formula; space group; system; functional; result
HfSn3O8; No. 65; -; HSE06@PBE; theoretical lowest direct band-gap energy E_dir 3.316 eV
WMoP2I2; No. 26; -1% uniaxial strain along [001]; rev-vdW-DF2; "DOS within ~0.4 eV of E_F 0.603 states/eV per atom; energy difference ΔE with respect to the unstrained lattice 0.513 meV atom⁻¹; uniaxial stress (+ tensile, − compressive) -1.019 GPa"